Simulation summary

Calculations on a (001) film of CoRu (about 12 Å thick, with Al for the outermost Ru) with optB88-vdW yield a net magnetization of 0.22 μ_B/atom.
With AM05, we obtain for ordered MnP0.5As0.5 in Pmc21, #26 a net magnetization of 0.74 μ_B/atom.